DFT results

With HSE06 ΔSCF on r2SCAN+rVV10 geometries, we obtain for a Si atom (in C4H13N2O3Si; bonded to O and 2 N, and to O of the surface) of the adsorbed product of the step O-SiH(NMe2)2* + O3 → O-Si(NMe2)2(OOOH)* (earlier: SiH(NMe2)3 binds at O-H and loses NMe2 as HNMe2) on α-cristobalite SiO2(101) with 4.9 single silanols per nm² (coverage 0.61 per nm²) (remark: not checked against measurements; the product may have lower forms) a Si 2p3/2 core-level binding energy shift relative to Si bonded to H and 3 N in SiH(NMe2)3 vapor of 1.65 eV.